Simulation summary

Formula & Case & Theory & Remark & Thermochemical threshold energy at 0 K [eV] \\
\hline
gas-phase dissociative ionization e⁻ + PMe2(NiPr2) → PMe2 + NiPr2⁺ (rearranged) + 2 e⁻ & - & r2SCAN-D4//ωB97X-D3(BJ) & not checked against measurements & 7.30 \\
gas-phase dissociative electron attachment e⁻ + AsMe2(OtBu) → AsMe(OtBu) + CH3⁻ & - & B2GP-PLYP-D3(BJ)//ωB97X-D3(BJ) & not checked against measurements & 2.66 \\
the gas-phase ion-pair formation e⁻ + SbMe2(NHtBu) → SbMe(NHtBu)⁺ + CH3⁻ + e⁻ & - & ωB97M-V//ωB97X-D3(BJ) & not checked against measurements & 8.77 \\
the gas-phase dissociative electron attachment e⁻ + SbMe2(NiPr2) → SbMe2 + NiPr2⁻ & - & ωB97M-V//ωB97X-D3(BJ) & not checked against measurements & 1.46 \\
dissociative electron attachment to gas-phase SnF₄(CO) producing SnF₄⁻ and CO & - & CCSD(T)//ωB97X-D3(BJ) & not checked against measurements & -2.10 \\
the gas-phase ion-pair formation e⁻ + BCl2(hmds) → BCl(hmds)⁺ + Cl⁻ + e⁻ & hmds: bis(trimethylsilyl)amido & PBE0-D3(BJ)//ωB97X-D3(BJ) & not checked against measurements & 6.74 \\
gas-phase dissociative electron attachment e⁻ + AlCl2(hmds) → AlCl(hmds) + Cl⁻ & hmds: bis(trimethylsilyl)amido & r2SCAN-D4//ωB97X-D3(BJ) & not checked against measurements & 1.49 \\
hmds⁻ + GaCl₂ channel of dissociative electron attachment to gaseous GaCl₂(hmds) & hmds: bis(trimethylsilyl)amido & ωB97M-V//ωB97X-D3(BJ) & not checked against measurements & 1.34 \\
gas-phase dissociative ionization e⁻ + Y(OH)(OEt)2 → Y(OH)(OEt) + OEt⁺ (rearranged) + 2 e⁻ & - & r2SCAN-D4//ωB97X-D3(BJ) & not checked against measurements & 10.93 \\
the gas-phase dissociative electron attachment e⁻ + AsH(NEtMe)2 → AsH(NEtMe)⁻ + NEtMe & - & CCSD(T)//ωB97X-D3(BJ) & not checked against measurements & 1.38 \\
gas-phase dissociative ionization e⁻ + BCl2(NHtBu) → BCl(NHtBu) + Cl⁺ + 2 e⁻ & - & CCSD(T)//ωB97X-D3(BJ) & not checked against measurements & 17.99 \\
gas-phase DEA channel PCl₂(NiPr₂) + e⁻ → PCl₂ + NiPr₂⁻ & - & PBE0-D3(BJ)//ωB97X-D3(BJ) & not checked against measurements & 2.32 \\
gas-phase dissociative ionization e⁻ + Sb(OH)(OiPr)2 → Sb(OiPr)2⁺ + OH + 2 e⁻ & - & ωB97M-V//ωB97X-D3(BJ) & not checked against measurements & 10.54 \\
gas-phase dissociative ionization e⁻ + SbH2(OSiMe3) → SbH2 + OSiMe3⁺ (rearranged) + 2 e⁻ & - & B2GP-PLYP-D3(BJ)//ωB97X-D3(BJ) & not checked against measurements & 9.40 \\
the gas-phase dissociative electron attachment e⁻ + Pt(OH)(Me-amd) → Pt(OH) + Me-amd⁻ & Me-amd: N,N'-dimethylacetamidinato & ωB97M-V//ωB97X-D3(BJ) & not checked against measurements & 2.10 \\
gas-phase dissociative electron attachment e⁻ + MgCp(NEt2) → Mg(NEt2) + Cp⁻ & - & B2GP-PLYP-D3(BJ)//ωB97X-D3(BJ) & not checked against measurements & 1.81 \\
gas-phase dissociative ionization e⁻ + VEt4 → VEt3 + C2H5⁺ + 2 e⁻ & - & B2GP-PLYP-D3(BJ)//ωB97X-D3(BJ) & not checked against measurements & 10.26 \\
the gas-phase dissociative ionization e⁻ + CoCp(C2Me2) → Co(C2Me2)⁺ + Cp + 2 e⁻ & C2Me2: 2-butyne & ωB97M-V//ωB97X-D3(BJ) & not checked against measurements; a ground state's spin is unsure & 9.71 \\
gas-phase dissociative ionization e⁻ + Mn(iPr-amd)2 → Mn(iPr-amd) + iPr-amd⁺ (rearranged) + 2 e⁻ & iPr-amd: N,N'-diisopropylacetamidinato & ωB97M-V//ωB97X-D3(BJ) & not checked against measurements & 9.71 \\
the gas-phase ion-pair formation e⁻ + MoO2(NH2)(iPr-amd) → MoO2(iPr-amd)⁺ + NH2⁻ + e⁻ & iPr-amd: N,N'-diisopropylacetamidinato & r2SCAN-D4//ωB97X-D3(BJ) & not checked against measurements & 9.16 \\
the gas-phase ion-pair formation e⁻ + Pt(CO)3(NH3) → Pt(CO)3⁻ + NH3⁺ + e⁻ & - & CCSD(T)//ωB97X-D3(BJ) & not checked against measurements & 9.10 \\
gas-phase electron-impact dissociative ionization of Nb(tBu)F₄ to NbF₄ + tBu⁺ + 2 e⁻ & - & PBE0-D3(BJ)//ωB97X-D3(BJ) & not checked against measurements & 8.63 \\
gas-phase dissociative ionization e⁻ + B(OEt)3 → B(OEt)2 + OEt⁺ (rearranged) + 2 e⁻ & - & CCSD(T)//ωB97X-D3(BJ) & not checked against measurements & 12.16 \\
gas-phase dissociative electron attachment e⁻ + TiCl3(dmae) → TiCl3 + dmae⁻ & dmae: 2-dimethylaminoethoxo & B2GP-PLYP-D3(BJ)//ωB97X-D3(BJ) & not checked against measurements & 2.97 \\
dissociative (e,2e) reaction of gas-phase C₆F₆ leading to neutral C₆F₅ and the F⁺ ion & parent molecule: hexafluorobenzene & CCSD(T)//ωB97X-D3(BJ) & - & 22.53 \\
the gas-phase dissociative ionization e⁻ + NbCl4(OiPr) → NbCl3(OiPr) + Cl⁺ + 2 e⁻ & - & B2GP-PLYP-D3(BJ)//ωB97X-D3(BJ) & not checked against measurements & 16.24 \\
gas-phase dissociative ionization e⁻ + WCl5(SMe) → WCl5 + SMe⁺ (rearranged) + 2 e⁻ & - & B2GP-PLYP-D3(BJ)//ωB97X-D3(BJ) & not checked against measurements & 9.67 \\
gas-phase ion-pair formation e⁻ + Rh(iPr-amd)(C2H4) → Rh(C2H4)⁺ + iPr-amd⁻ + e⁻ & iPr-amd: N,N'-diisopropylacetamidinato & B2GP-PLYP-D3(BJ)//ωB97X-D3(BJ) & not checked against measurements & 8.66 \\
the gas-phase dissociative electron attachment e⁻ + Co(acac)(CO) → Co(CO)⁻ + acac & acac: acetylacetonato & PBE0-D3(BJ)//ωB97X-D3(BJ) & not checked against measurements & 3.73 \\
gas-phase dissociative electron attachment e⁻ + CrCp(CO)2(NO) → CrCp(CO)(NO)⁻ + CO & - & B2GP-PLYP-D3(BJ)//ωB97X-D3(BJ) & not checked against measurements; the double hybrid and the other functionals disagree & 3.05 \\
gas-phase dissociative electron attachment e⁻ + PGMEA → CH3CHOC(O)CH3⁻ + CH2OMe & parent molecule: 1-methoxy-2-propyl acetate & CCSD(T)//ωB97X-D3(BJ) & not checked against measurements & 3.21 \\
gas-phase dissociative electron attachment e⁻ + AsMe2Ph → AsMePh + CH3⁻ & - & CCSD(T)//ωB97X-D3(BJ) & not checked against measurements & 2.61 \\